DFT results

| Compound | Space group | Theory | Magnetization M [μB/atom] |
|---|---|---|---|
| Na2ZrO3 | C2/m | r2SCAN | 0.00 |
| LaCu5Sn | P63/mmc | r2SCAN | 0.00 |
| Ti<sub>4</sub>CO | R-3m, No. 166 | r2SCAN | 0.00 |
| HgZn7Ti8N16 | P1 | r²SCANh | 0.00 |
| Be35MnSe36 | Cm | r2SCAN | 0.00 |
| Co8Ni23Cu | P4/mmm | r2SCAN | 1.02 |
| Ni<sub>3</sub>ScAs<sub>2</sub> | C2/m, No. 12 | r2SCAN | 0.00 |
| LaIn7Se20 | Cm | r²SCAN+rVV10 | 0.00 |